Calculated properties

RPBE + defect scattering theory run on Ru1 Si1 (space group Pm3̄m) (remark: not checked against measurements; may not be converged with the cell's size) finished: off-stoichiometry residual resistivity coefficient per at.% Ru excess, for Ru-rich material with V_Si vacancies at low defect concentration = 16.0 μΩ·cm, off-stoichiometry residual resistivity coefficient per at.% Si excess, for Si-rich material with V_Ru vacancies at low defect concentration = 7.74 μΩ·cm